First-principles data

H in place of one Ni atom 3.4 Å below the ferromagnetic Ni(100) surface, H sits at the side of the vacancy, whose formation is included; r²SCAN+rVV10 on rescaled rev-vdW-DF2 geometries (remark: the same calculation in rev-vdW-DF2 missed its lab check on pure metals); energy to substitute H for Ni, with H from ½ H2(g) and Ni returned to ferromagnetic Ni(s): 1.46 eV; segregation energy relative to the equivalent site 5.2 Å below the surface (negative if this site is favored): 0.06 eV
Rh in place of one Al atom 5.5 Å below the Al-terminated γ-TiAl(110) surface, indices of the four-atom cell; RPBE on rescaled rev-vdW-DF2 geometries (remark: the same calculation in rev-vdW-DF2 missed its lab check on pure metals); formation energy of substitutional Rh on the Al site (referenced to the elemental solids): -0.60 eV
Nb_Si defect in the topmost plane of the Si-terminated (011) surface of IrSi, c > a > b cell setting; BEEF-vdW on rescaled rev-vdW-DF2 geometries (remark: the same calculation in rev-vdW-DF2 missed its lab check on pure metals); formation energy of substitutional Nb on the Si site (referenced to the elemental solids): 1.33 eV
Ti on Mo's site in amorphous Mo2C, mean over sites; RPBE on r²SCAN geometries (remark: not checked against measurements; a learned potential made the glass); energy of substitution with Ti and Mo chemical potentials taken from the bulk elements: -0.99 eV
Zr substituted for one Ta atom 3.3 Å beneath the N-terminated (10-11) surface of ε-TaN; rev-vdW-DF2 (remark: this method missed its lab check on pure metals); formation energy of substitutional Zr on the Ta site (referenced to the elemental solids): -0.60 eV
amorphous Ru80P20 with one Ru atom replaced by Zn, averaged over sites; r²SCAN (remark: not checked against measurements; a learned potential made the glass); energy of substitution with Zn and Ru chemical potentials taken from the bulk elements: -0.20 eV
S_Mo in MoSi2(10-11) (hexagonal, Si termination, site depth 4.6 Å), S displaced from the lattice site after relaxation; RPBE on rescaled rev-vdW-DF2 geometries (remark: the same calculation in rev-vdW-DF2 missed its lab check on pure metals); substitutional formation energy E_f (μ_S from gaseous H2S minus H2, μ_Mo from bulk solid Mo): 4.39 eV
amorphous Cu50Ta50 with one Cu atom replaced by Nb, averaged over sites; RPBE on r²SCAN geometries (remark: not checked against measurements; a learned potential made the glass; only 2 sites gave a value); energy of substitution with Nb and Cu chemical potentials taken from the bulk elements: 0.52 eV